| compound | system | theory | net unpaired spin on all barium atoms combined [electrons] | net unpaired spin on all copper atoms combined [electrons] | net unpaired spin on all hafnium atoms combined [electrons] | net unpaired spin on all oxygen atoms combined [electrons] |
|---|---|---|---|---|---|---|
| monoclinic hafnium oxide | Cu_i-Ba_Hf pair, Q = +1, S = 1, ~C1 | r2SCAN on HSE06 geometries | 0.03 | 0.56 | -0.03 | 1.45 |